First-principles data

Compound & System & Theory & Remark & Mean size of the quadrupole coupling C_Q of ⁶⁷Zn (highest of 8 quenched samples) [MHz] & Scatter (1σ) of the mean size of the quadrupole coupling C_Q of ⁶⁷Zn (over 8 quenched samples) [MHz] & Mean size of the quadrupole coupling C_Q of ⁷¹Ga (mean over 8 quenched samples) [MHz] & Mean size of the quadrupole coupling C_Q of ⁷¹Ga (lowest of 8 quenched samples) [MHz] & Mean size of the quadrupole coupling C_Q of ⁷¹Ga (highest of 8 quenched samples) [MHz] & Scatter (1σ) of the mean size of the quadrupole coupling C_Q of ⁷¹Ga (over 8 quenched samples) [MHz] \\
\hline
amorphous InGaZnO$_{4}$ quenched at 270 K/ps & no defects & r2SCAN & such values missed their lab check; a learned potential made the glass & 26.3 & 2.3 & 16.8 & 15.3 & 19.1 & 1.1 \\